* ordered In$_{0.5}$Ga$_{0.5}$P [Pmc2$_1$, No. 26], ordering with Pm symmetry, 67% of pairs unlike: DFT-PBE volume 23.5 Å3/atom
* SnGe3Si2N8 [Pm], +1.5% shear strain between [001] and [010]: PBE+D3 effective mass of electrons 0.30 m_e
* PbCdTe$_2$ [R$\bar{3}$m, No. 166], -0.75% isotropic strain within the (0001) plane: DFT-PBEsol lattice strain perpendicular to the (0001) planes 0.898 %
* ScLuAl$_2$O$_6$ [R3, No. 146]: DFT-PBEsol hole conductivity effective mass (directional harmonic mean) 2.683 m_e
* GaSe, freestanding sheet: r2SCAN+D3(BJ) computed minimum direct band gap 2.686 eV
* Zr2NbWC4 [C2/m], -2.4% uniaxial strain along [100]: DFT-r2SCAN longest center-to-vertex distance in the Zr coordination polyhedron 2.328 Å, mean lateral strain ε$_{lat}$ 0.618 %
* TiW$_2$MoSi$_8$ [Cmmm, No. 65]: PET-OMat-S (machine-learned potential) E$_f$ -0.40 eV/atom
* ordered GaP$_{0.5}$As$_{0.5}$ [P3m1, No. 156]: DFT-PBEsol Hill-averaged shear modulus G$_H$ 47.33 GPa, Young's modulus (Voigt–Reuss–Hill average) 117.8 GPa, C$_{11}$ 146.5 GPa, C$_{12}$ 48.98 GPa, C$_{13}$ 32.34 GPa
* RuFeS$_4$ [P2/m, No. 10], +1% isotropic strain within the (010) plane: GW (G0W0 from PBEsol) computed energy gap 0.58 eV
* VSnS$_2$Se$_2$ [P3m1, No. 156]: DFT (LDA) net magnetization 0.17 μB per atom
* V$_3$MoO$_6$ [R3, No. 146], lattice parameters set to Nb$_3$MoO$_6$ values: DFT (LDA) (remark: doubtful) net magnetization 0.31 μB per atom
* Ba$_2$TiSnO$_6$ [P4/mmm, No. 123], +1.5% equibiaxial strain in (001), other strain components zero: DFT-PBE elastic strain energy 6.207 meV per atom, ⟨σ$_∥$⟩ (tension positive) 4.856 GPa
* Ga$_3$Ge$_2$ [R$\bar{3}$m, No. 166]: rVV10 volume 20.3 Å3/atom
* CoNiB [Ima2, No. 46]: DFT-PBEsol net magnetization 0.11 μB per atom
* AgAlTe2 [R3m]: rSCAN N(E) within ~0.2 eV of E$_F$ 0.118 states/eV per atom
* GeTeSe$_4$ [Cmmm, No. 65]: DFT (LDA) N(E) within ~0.2 eV of E$_F$ 0.693 states/eV per atom
* PbSi$_2$Ge$_3$ [C222, No. 21], +1.5% isotropic strain within the (010) plane: PET-OMAD-S (machine-learned potential) volume 24.5 Å3/atom
* quartz (SiO$_2$) [P3$_2$21, No. 154]: DFT-PBE computed energy gap 6.33 eV [observed: band gap 9.3 eV (quartz, single crystal, 298 K, indirect)]
* VNb$_2$TaO$_8$ [Pm, No. 6]: DFT-r2SCAN N(E) within ~0.4 eV of E$_F$ 0.384 states/eV per atom, spin polarisation of the electronic states near the Fermi level 42.39 %, largest atomic spin magnetic moment 1.924 μ_B
* AlGe2S5Sb, two-dimensional (2D) nanosheet, -1.6% biaxial strain in its plane: RPBE (remark: doubtful) ionization potential (IP) 4.37 eV
* In$_3$Ga$_3$P$_4$As$_2$ [Cm, No. 8]: PBE+D3(BJ) effective mass of electrons 0.03 m_e
* CdMn$_3$Te$_4$ [R3m, No. 160], +1.6% isotropic strain within the (0001) plane: DFT-PBE lattice strain perpendicular to the (0001) planes -1.449 %
* PaCl4 [I41/amd], on the lattice of PaBr4: DFT-r2SCAN net magnetization 0.20 μB per atom
* monoclinic Zn4SSeTe2 [Cm, #8]: HSE06@PBE computed energy gap 1.26 eV
* SbFeO$_3$ [R3c, No. 161]: MACE-MPA-0 (machine-learned potential) frequency of the lowest Γ-point optical mode (negative values denote imaginary frequencies) 40.77 cm⁻¹
* CuZn$_5$O$_6$ [Cm, No. 8]: BLYP (remark: doubtful) N(E) within ~0.4 eV of E$_F$ 0.333 states/eV per atom
* Ti$_3$Ta$_3$C$_4$Si$_2$ [P3m1, No. 156]: DFT (LDA) (remark: doubtful: it includes the strain energy of another functional's geometry) E$_f$ -0.79 eV/atom
* GaAs, -1% isotropic strain within the (110) plane: Tersoff (force field) elastic strain energy 1.915 meV per atom, ⟨σ$_∥$⟩ (tension positive) -1.351 GPa
* Hf$_5$C$_3$Si$_2$ [C2/m, No. 12], 3 GPa: DFT (LDA) volume 14.1 Å3/atom
* Hf$_5$Nb$_3$C$_8$ [P4/mmm, No. 123], +1.5% equibiaxial strain in (100), other strain components zero: DFT-PBEsol N(E) within ~0.4 eV of E$_F$ 0.253 states/eV per atom, ⟨σ$_∥$⟩ (tension positive) 9.560 GPa
* LiTl$_2$Bi$_3$Se$_6$ [C2/m, No. 12]: DFT-PBE effective mass of electrons 0.17 m_e
* ordered In$_{0.5}$Al$_{0.5}$N [R$\bar{3}$m, No. 166]: PET-MAD-S 1.6 (machine-learned potential) E$_f$ -0.57 eV/atom